Within r²SCAN+rVV10, the reaction AlMe* → Al* + Me* (further dissociation; following AlMe3 → AlMe2* + Me* and then AlMe2* → AlMe* + Me*; the grafted Al is bonded to three Cu of the surface) on clean (111) surface of Cu (surface cell area 0.88 nm²) (remark: not checked against measurements) is found to have a reaction energy ΔE of 1.39 eV and a reaction energy to the product, at the best site found of 0.59 eV.

the reaction MoCpN* + H* → MoN* + CpH* on Mo/N-terminated β-Mo2N(001) was studied in optB88-vdW//rev-vdW-DF2 (remark: this method puts whole depositions too far uphill), where its reaction energy relative to isolated adsorbed species, without coadsorbate interactions equals 0.51 eV.

CF3(a) → CF2(a) + F(a) on the Ir(100) facet was studied in RPBE//rev-vdW-DF2 (remark: not checked against measurements), where its reaction energy relative to isolated adsorbed species, without coadsorbate interactions equals -0.23 eV.

Within HSE06-D3(BJ)//r²SCAN+rVV10, the reaction O-H* + O-Zr(C5H5)(NMe2)2* → (O)2Zr(C5H5)(NMe2)* + HNMe2 (later ligand exchange; following O-H* + ZrCp(NMe2)3 → O-Zr(C5H5)(NMe2)2* + HNMe2; the grafted Zr is bonded to one O of the surface) on Si(100)-(2×1), with one OH and one H on each dimer, and every OH on the same side of the row (1.18 nm² cell) (remark: not checked against measurements; may be largely strain) is found to have a reaction energy to the separated products of 0.01 eV, a surface reaction energy before desorption of the gaseous product of -0.52 eV and a desorption energy of the gaseous byproduct of 0.53 eV.

Within rev-vdW-DF2, the surface reaction NH3(ads) + F(ads) → NH2(ads) + HF(ads) on Mo(321) bearing 10.8 preadsorbed F per nm² (1.11 nm² surface supercell) (remark: not checked against measurements) is found to have a reaction energy relative to isolated adsorbed species, without coadsorbate interactions of 0.55 eV.

Within rev-vdW-DF2//r²SCAN+rVV10, the reaction O-H* + BEt3 → O-BEt2* + C2H6 (first ligand exchange) on hydroxylated α-Al2O3(0001) slab carrying 15.3 bridging OH groups per square nanometre (1.37 nm² surface cell) (remark: not checked against measurements; other bonds change too) is found to have a ΔE_rxn (separated reactants → separated products) of -1.20 eV, an E(adsorbed products before desorption) − E(separated reactants) of -1.46 eV and a desorption energy of the gaseous byproduct of 0.26 eV.

Within optB88-vdW//rev-vdW-DF2, the reaction H2* → 2 H* on Si-terminated MnP-type RhSi(011) (axes b < a < c) precovered with 18.9 F per nm² (1.58 nm² cell) (remark: not checked against measurements; the surface itself rearranges; the layer rearranges into a lower form than its reference; an adsorbed state may be short-lived; the layer has a lower arrangement that the search missed; may include a further rebuilding of the surface) is found to have a reaction energy relative to isolated adsorbed species, without coadsorbate interactions of 5.14 eV.

the Si2H6* → 2SiH3* step on Si-terminated TaSi2(10-12) + 7.9 Br/nm² (1.53 nm² surface supercell) was studied in r²SCAN+rVV10//rev-vdW-DF2 (remark: not checked against measurements; the surface itself rearranges; it may split as it lands; an adsorbed state may be short-lived; the layer has a lower arrangement that the search missed; may include a further rebuilding of the surface), where its reaction energy relative to isolated adsorbed species, without coadsorbate interactions equals 1.47 eV.

the elementary step Ni(CH3N(CH2)CH2CH2N(CH3)CH3)Cl2* → NiCl2* + CH3N(CH2)CH2CH2N(CH3)CH3* over Al–Ni-terminated NiAl(110) was studied in optB88-vdW//rev-vdW-DF2 (remark: this method puts whole depositions too far uphill), where its reaction energy relative to isolated adsorbed species, without coadsorbate interactions equals 0.00 eV.

Within optB88-vdW//rev-vdW-DF2, the reaction HfNF3* → HfF3* + N* on Hf/N-terminated HfN(100) (remark: this method puts whole depositions too far uphill) is found to have a reaction energy relative to isolated adsorbed species, without coadsorbate interactions of 2.59 eV.

the reaction CCHCHCHCO* → CCHCHCHC* + O* on Pt(111) was studied in r²SCAN+rVV10//rev-vdW-DF2 (remark: not checked against measurements), where its reaction energy relative to isolated adsorbed species, without coadsorbate interactions equals 0.52 eV.

HCN* → CH* + N* on Si/Ti-terminated Ti5Si3(0001) was studied in r²SCAN+rVV10//rev-vdW-DF2 (remark: not checked against measurements; run without spin, with rev-vdW-DF2's change with spin added; the program warned about an electronic state; an adsorbed atom has sunk below the surface), where its reaction energy relative to isolated adsorbed species, without coadsorbate interactions equals -2.31 eV.

Within RPBE//rev-vdW-DF2, the step H2* + Cl* → HCl* + H* on Al/Co-terminated CoAl(110) at a pre-existing Cl coverage of 7.7 per nm² (0.91 nm² surface supercell) (remark: not checked against measurements; it may split as it lands) is found to have a reaction energy relative to isolated adsorbed species, without coadsorbate interactions of -0.01 eV.

the reaction C2H5* → C2H4* + H* on Al/Ru-terminated RuAl(110) was studied in optB88-vdW//rev-vdW-DF2 (remark: not checked against measurements), where its reaction energy relative to isolated adsorbed species, without coadsorbate interactions equals -0.45 eV.

CH3NCHC(CH2)O_ad → CH3NCH_ad + CH2CO_ad on NiSi(010) (Ni/Si-term., b < a < c) was studied in RPBE//rev-vdW-DF2 (remark: not checked against measurements), where its reaction energy relative to isolated adsorbed species, without coadsorbate interactions equals -0.13 eV.

The etch step (*N)2(*NH)Si(OH) + H2O(g) → (*N)(*NH)Si(OH)2 + *NH (H2O breaking the Si-N back bond (to *N), with a neighbouring group of the surface as the proton's relay) on amorphous Si3N4 with 4.3 NH2 and 4.3 NH per nm² (at the Si that starts bonded to O at 1.64, N at 1.71, N at 1.79 and N at 1.86 Å, whose 1.86 Å bond breaks, 1.16 nm² cell) was studied in rev-vdW-DF2//r²SCAN+rVV10 (remark: not checked against measurements; its edge-sharing tetrahedra may be unusually reactive; one patch of a glass that a learned potential made; one site of one small amorphous model; the surface is metastable, as it has a lower form), where its reaction energy from separated reactants to product equals -1.64 eV.

Within rev-vdW-DF2, cyclo[CCH(O)CH2CH2CCHCHCH2]_ad + O_ad → cyclo[CCH(O)CH2CH2CCHCHCH]_ad + OH_ad on the (100) surface of Rh (remark: not checked against measurements) is found to have a reaction energy relative to isolated adsorbed species, without coadsorbate interactions of -0.34 eV.

Within rev-vdW-DF2//r²SCAN+rVV10, the etch step *RuO2 + *F → RuO2F(g) (the Ru is an adatom, and takes F from the terrace) on Ru(10-10) with its terrace covered by 1.1 F per nm² (surface unit cell of 0.92 nm²) (remark: not checked against measurements; its electronic state is in doubt; r2SCAN+rVV10's magnetism here may be an artefact) is found to have a reaction energy excluding product desorption of 0.48 eV.

Within r²SCAN+rVV10, the etch step (*Ge)2(*GeH)Ge(OH) + HBr(g) → (*Ge)2(*GeH)GeBr + H2O(g) (HBr replacing OH) on Ge(100)-(2×1), with one OH and one H on each dimer, and every OH on the same side of the row (at the Ge that starts bonded to O at 1.80, Ge at 2.44, Ge at 2.45 and Ge at 2.52 Å, whose 1.80 Å bond breaks, 1.28 nm² cell) (remark: not checked against measurements) is found to have a ΔE (separated reactants → separated products) of -0.81 eV, a ΔE_rxn from isolated reactants to adsorbed products (before desorption) of -1.43 eV and a desorption energy E_des of the volatile product of 0.62 eV.

Within r²SCAN+rVV10, the reaction GeCl3* + H* → GeCl2* + HCl(g) (elimination from an adsorbed fragment; the group's Cl leaves with the other site's H) at neighbouring atoms of two dimers in one row (Ge-GeCl3 and Ge-H) on otherwise H-terminated Si(001)-(2×1) (2.36 nm² surface cell) (remark: not checked against measurements; the path's product lies well above the lowest) is found to have a reaction energy to the separated products of 2.35 eV, a surface reaction energy before desorption of the gaseous product of 2.11 eV and a desorption energy of the gaseous byproduct of 0.23 eV.

Si3H8* → SiH3SiH2SiH2* + H* on a RuSi(110) slab (CsCl type, Ru/Si-terminated) with a preadsorbed O coverage of 12.3 nm⁻² (0.97 nm² surface supercell) was studied in rev-vdW-DF2 (remark: not checked against measurements; the surface itself rearranges; the layer rearranges into a lower form than its reference; an adsorbed state may be short-lived; it may split as it lands; the layer has a lower arrangement that the search missed; the search may have missed a lower arrangement of the layer; may include a further rebuilding of the surface), where its reaction energy relative to isolated adsorbed species, without coadsorbate interactions equals 0.07 eV.

Within PBE0-D3(BJ) on r²SCAN+rVV10 geometries, the reaction Ga-O + NH3 → Ga-NH2 + H-O of one molecule with one Ga-O bond in InGaZnO4 with an amorphous structure (one scissile bond (2 Å, chosen for a low TS), attacked Ga center bound to 5 O, leaving-group O to 2 Ga and 2 In at 93°, 100° and 121° to the scissile bond) (remark: the same calculation in r2SCAN+rVV10 missed its lab check on reaction energies; a learned potential made the glass; other bonds change too; the search is unsure in glasses with a metal; the attacked bond doesn't fully break) is found to have an overall reaction energy from the free gas molecule and guest-free glass to the product (negative if downhill) of 0.16 eV.

Within rev-vdW-DF2, the decomposition of Rh(CH2CHCH2)(CH2CHCH)* to Rh(CH2CHCH2)* + CH2CHCH* on the (110) face of RhAl terminated by both aluminum and rhodium and carrying 11.9 Al adatoms per square nanometer (1.01 nm² surface supercell) (remark: this method puts whole depositions too far uphill) is found to have a reaction energy relative to isolated adsorbed species, without coadsorbate interactions of -1.29 eV.

the reaction Si2H6* → 2 SiH3* on Si-terminated tetragonal MoSi2(112) precovered with 3.6 (Cp) per nm² (1.65 nm² surface supercell) was studied in rev-vdW-DF2 (remark: not checked against measurements; the layer rearranges into a higher form than its reference, and a lower one may exist; the search may have missed a lower arrangement of the layer), where its reaction energy relative to isolated adsorbed species, without coadsorbate interactions equals -0.25 eV.

CCC* → C2* + C* on Ni(111) was studied in r²SCAN+rVV10//rev-vdW-DF2 (remark: not checked against measurements), where its reaction energy relative to isolated adsorbed species, without coadsorbate interactions equals 0.24 eV.

the reaction Al(CH3)2Cl2* → Al(CH3)Cl2* + CH3* on Al/Cu-terminated θ-CuAl2(101) was studied in r²SCAN+rVV10//rev-vdW-DF2 (remark: this method puts whole depositions too far uphill), where its reaction energy relative to isolated adsorbed species, without coadsorbate interactions equals -0.56 eV.

Within rev-vdW-DF2, *MoO2Br → *MoOBr + *O on Mo5Si3(110) (Si-terminated) (remark: this method puts whole depositions too far uphill) is found to have a reaction energy relative to isolated adsorbed species, without coadsorbate interactions of -0.38 eV.

the reaction Ni(Cp)* → Ni(cyclo[CCHCHCHCH])* + H* on Al-terminated Ni2Al3(10-11) was studied in optB88-vdW//rev-vdW-DF2 (remark: this method puts whole depositions too far uphill), where its reaction energy relative to isolated adsorbed species, without coadsorbate interactions equals 0.21 eV.

the reaction cyclo[CH2CHCHCHCHCH]* → C6H6* + H* on Si/Ti-terminated C54-TiSi2(131) (axes a < b < c) was studied in optB88-vdW//rev-vdW-DF2 (remark: not checked against measurements), where its reaction energy relative to isolated adsorbed species, without coadsorbate interactions equals -0.44 eV.

CH3CCH* → CH2CCH* + H* on Co/Si-terminated CoSi2(110) was studied in rev-vdW-DF2 (remark: not checked against measurements), where its reaction energy relative to isolated adsorbed species, without coadsorbate interactions equals 0.55 eV.

the reaction NH* + O* → OH* + N* on Al-terminated D023-ZrAl3(110) was studied in optB88-vdW//rev-vdW-DF2 (remark: not checked against measurements), where its reaction energy relative to isolated adsorbed species, without coadsorbate interactions equals 0.76 eV.

the reaction Al(C2H5)3* + CuCl* → Al(C2H5)3Cl* + Cu* on Al/Cu-terminated η2-CuAl(001) (axes b < c < a) was studied in RPBE//rev-vdW-DF2 (remark: this method puts whole depositions too far uphill), where its reaction energy relative to isolated adsorbed species, without coadsorbate interactions equals 0.28 eV.